DFT results

compound; system; theory; remark; result
H/Si0.5Ge0.5(100)-(2×1) at a coverage of 1 H per dimer atom; recoil ejection of H from the surface, 3.707 eV H recoil perpendicular to and away from the surface, site 0.08 Å below the outermost atom, 1 H–Si surface bond, cell area 1.22 nm², 0 K, one run; r2SCAN molecular dynamics; -; "kinetic energy of the H along the normal (at 2.13 fs) 2.62 eV; kinetic energy of the H along the normal (at 4.91 fs) 1.23 eV; kinetic energy of the H along the normal (at 9.06 fs) 0.54 eV; kinetic energy of the H along the normal (at 14.97 fs) 0.26 eV"
amorphous Si2N2O with 1.7 NH2, 3.4 OH and 3.4 NH per nm²; recoil ejection of H from the surface, 1.18 nm² slab at 0 K, outermost H with 1 bond to substrate N, launched at 5.65 eV along the outward normal, single run; r2SCAN molecular dynamics; a learned potential made the glass; "kinetic energy of the H along the normal (at 1.74 fs) 3.76 eV; kinetic energy of the H along the normal (at 4.13 fs) 1.24 eV; kinetic energy of the H along the normal (at 8.95 fs) 0.27 eV; kinetic energy of the H along the normal (at 16.71 fs) 0.22 eV; kinetic energy of the H along the normal (at 24.72 fs) 0.23 eV; kinetic energy of the H along the normal (at 31.74 fs) 0.22 eV"
H-passivated Si(110) (initially one H per top-layer Si) with HF added at a coverage of 2.4 nm⁻²; recoil ejection of H from the surface, 3.897 eV H recoil perpendicular to and away from the surface, site 0.70 Å below the outermost atom, 1 H–Si surface bond, cell area 1.25 nm², 0 K, one run; r2SCAN molecular dynamics; -; "kinetic energy of the H along the normal (at 2.07 fs) 2.84 eV; kinetic energy of the H along the normal (at 4.71 fs) 1.38 eV; kinetic energy of the H along the normal (at 8.57 fs) 0.61 eV; kinetic energy of the H along the normal (at 13.94 fs) 0.30 eV"